First-principles data

Q: What does PBEsol with a finer k-mesh on r2SCAN+rVV10 geometries give for (001)-oriented m-HfO₂ (P21/c) between two ruthenium (0001) electrodes shorted to each other (8 cation planes thick, clamped to the polar phase's lattice, twofold axis a along the polar phase's long axis, hcp Ru strained to fit the film, abrupt single-domain model) (remark: the same calculation in HSE06 missed its lab check; the electrode is strained by up to 6.4%)?
A: The electron barrier (mean of both interfaces) is 1.19 eV and the hole barrier (mean of both interfaces) is 2.85 eV.

Task: estimate the ωB97M-V/SMD//B3LYP-D4 with 12 explicit outer waters result for the ligand substitution reaction [Rh(NH₃)₄(H₂O)₂]³⁺ + NH₃ → [Rh(NH₃)₅(H₂O)]³⁺ + H₂O in water (remark: this method missed its lab check; the method's mean absolute error on like measurements is 2.5 log units).
Answer: log10 of the binding constant at 25 °C 8.7 and standard Gibbs energy of reaction at 25 °C -49.8 kJ/mol